W2MoS6 (Cm) / SevenNet-l3i5 (machine-learned potential) (remark: doubtful: it includes the strain energy of another functional's geometry) / formation energy -0.8 eV per atom
HfSSe (P3m1, no. 156) / r2SCAN+rVV10 (remark: doubtful: it includes the strain energy of another functional's geometry) / formation energy -1.7 eV per atom
Mo2SSe3, 2D slab / rSCAN (remark: doubtful: it includes the strain energy of another functional's geometry) / formation energy -0.8 eV per atom
orthorhombic lanthanum orthotantalate / revPBE (remark: doubtful: it includes the strain energy of another functional's geometry) / formation energy -3.1 eV per atom
Pd4S3Te5 (R3, no. 146) / PW91 (remark: doubtful: it includes the strain energy of another functional's geometry) / formation energy -0.2 eV per atom
oxovanadium(V) phosphate (C2/m, no. 12) / DFT (PBEsol) / formation energy -2.3 eV per atom [observed: VPO5 (phase not stated): formation enthalpy = -1658.5 kJ/mol (298 K)]
Mg2O3Zn (Cmc21, no. 36) / DFT-LDA (remark: doubtful: it includes the strain energy of another functional's geometry) / formation energy -2.5 eV per atom
Cd2MgO6Zn3 (Cm, no. 8) / SevenNet-l3i5 (machine-learned potential) / formation energy -1.5 eV per atom
Sn2S3Se (R-3m) / SCAN (remark: doubtful: it includes the strain energy of another functional's geometry) / formation energy -0.4 eV per atom
InAl2As2P (P3m1) / DFT (PBEsol) / formation energy -0.4 eV per atom
Ge2N2O (Imm2, no. 44) / DFT (PBE) (remark: doubtful) / formation energy -0.5 eV per atom
Mo3SeS5 (Cm), sheet, 1 layer / vdW-DF-cx (remark: doubtful: it includes the strain energy of another functional's geometry) / formation energy -0.9 eV per atom
Al3AsSb2 (P3m1, no. 156) / r2SCAN meta-GGA (remark: doubtful: it includes the strain energy of another functional's geometry) / formation energy -0.4 eV per atom
WGeSi (I4mm) / DFT (PBE) / formation energy -0.1 eV per atom
scheelite-type yttrium vanadate / revPBE (remark: doubtful: it includes the strain energy of another functional's geometry) / formation energy -2.9 eV per atom
germanium(IV) oxide (R32, no. 155) / rSCAN (remark: doubtful: it includes the strain energy of another functional's geometry) / formation energy -1.7 eV per atom [observed: GeO2 (phase not stated): formation enthalpy = -551 kJ/mol (298 K)]
Al5Co2 (P63/mmc, no. 194) / DFT (PBEsol) / formation energy -0.5 eV per atom [observed: formation enthalpy = -70 kcal/mol (hexagonal)]
Ga3S2Se (C2/m, no. 12), 2D slab, 1-layer / r2SCAN+rVV10 / formation energy -0.7 eV per atom
nickel monotelluride (R-3m, no. 166) / r2SCAN meta-GGA (remark: doubtful: it includes the strain energy of another functional's geometry) / formation energy -0.2 eV per atom [observed: NiTe (NiAs type, P63/mmc): formation enthalpy = -37.6 kJ/mol, or -0.195 eV/atom (298 K)]
IrNiSi (P-62m) / DFT (PBEsol) / formation energy -0.6 eV per atom
Ge2NiPd2PtSi2 (Pm, no. 6) / PET-OMat-S (machine-learned potential) / formation energy -0.5 eV per atom
Co6MgSi6 (P6/mmm, no. 191) / r2SCAN meta-GGA / formation energy -0.4 eV per atom
In2Ni (I4/mcm, no. 140) / PET-OMat-S (machine-learned potential) / formation energy -0.1 eV per atom
Si2C (C2221) / BLYP (remark: doubtful: it includes the strain energy of another functional's geometry) / formation energy 0.5 eV per atom